DFT results

## W3Hf3C2N4 [P321, trigonal]
optB86b-vdW results
remark: doubtful: it includes the strain energy of another functional's geometry
enthalpy of mixing ΔH_mix from the P-6m2 end members HfWN2 and HfWC2: -78.83 meV per atom